DFT results

r2SCAN+rVV10 gives ordered ZnSe<sub>0.2</sub>S<sub>0.8</sub> (I-4) a computed band gap of 2.5 eV. DFT (r2SCAN) gives a (011) slab of ScPtSi<sub>2</sub> (Pnma) a surface energy of 1.6 J/m2.